* CrHfTaO6 (space group P42nm), at 300 K: r2SCAN+U cubic anharmonicity of the forces at classical thermal amplitudes as a percentage of the harmonic term 14, 4ph percentage of the scattering rate of heat-carrying modes 6, percentage contribution of tunneling to thermal conductivity 4
* tetragonal Hf<sub>3</sub>Si<sub>2</sub> (space group P4/mbm): r2SCAN critical temperature T<sub>c</sub> (Coulomb pseudopotential μ* = 0.10) 0.78 K, critical temperature T<sub>c</sub> (Coulomb pseudopotential μ* = 0.16) 0.11 K
* orthorhombic LiTbO<sub>2</sub> (space group Pnma): r2SCAN root-mean-square displacement of oxygen atoms along a at 298 K 0.079 angstrom, u<sub>rms</sub>(O) along b at 298 K 0.080 angstrom, root mean square atomic displacement (O, ∥ c, 298 K) 0.077 angstrom
* orthorhombic Ba(OH)<sub>2</sub>·H<sub>2</sub>O (space group Pmc2<sub>1</sub>): r2SCAN+rVV10 specific heat at constant volume at 298 K 0.603 J g⁻¹ K⁻¹
* tetragonal SmBi<sub>2</sub>O<sub>4</sub>Cl (space group P4/mmm), holes: HSE06 Seebeck coefficient at 900 K and a carrier concentration of 1e+18 cm⁻³ 737 μV K⁻¹, Seebeck coefficient at 900 K and a carrier concentration of 1e+19 cm⁻³ 539 μV K⁻¹, Seebeck coefficient at 900 K and a carrier concentration of 1e+20 cm⁻³ 343 μV K⁻¹, Seebeck coefficient at 900 K and a carrier concentration of 1e+21 cm⁻³ 167 μV K⁻¹
* trigonal YAgS<sub>2</sub> (space group P3m1): r2SCAN ΔE<sub>f</sub> -1.56 eV atom⁻¹
* G-phase MnAl<sub>12</sub>: r2SCAN square root of the per-axis mean-square displacement (MSD) of Mn at 298 K 0.065 angstrom, square root of the per-axis mean-square displacement (MSD) of Al at 298 K 0.085 angstrom
* monoclinic Sc<sub>4</sub>Se<sub>5</sub>S (space group C2/m): HSE06+SOC smallest eigenvalue of the σ/τ tensor at zero doping and 300 K 0.00052 ×10¹⁸ per Ω m s, smallest eigenvalue of the σ/τ tensor at zero doping and 600 K 0.057 ×10¹⁸ per Ω m s, smallest eigenvalue of the σ/τ tensor at zero doping and 900 K 0.31 ×10¹⁸ per Ω m s
* orthorhombic Zn<sub>2</sub>VN<sub>3</sub> (space group Cmc2<sub>1</sub>), for T = 600 K: r2SCAN median mean free path of heat carriers 120 nm, median group velocity of heat-carrying phonons 3.3 km/s, median τ of heat-carrying phonons 26 ps
* monoclinic GeP (space group C2/m): r2SCAN+rVV10 F<sub>vib</sub>(50 K) 44 meV/atom, F<sub>vib</sub>(100 K) 42 meV/atom, F<sub>vib</sub>(200 K) 28 meV/atom, F<sub>vib</sub>(298 K) 5 meV/atom, F<sub>vib</sub>(600 K) -107 meV/atom, F<sub>vib</sub>(1000 K) -313 meV/atom
* hexagonal GaTi<sub>4</sub>N<sub>3</sub> (space group P6<sub>3</sub>/mmc): r2SCAN ΔE<sub>f</sub> -1.65 eV atom⁻¹
* K4PbO4 (space group P-1), at 300 K: r2SCAN cubic anharmonicity of the forces at classical thermal amplitudes as a percentage of the harmonic term 25, 4ph percentage of the scattering rate of heat-carrying modes 15, percentage contribution of tunneling to thermal conductivity 28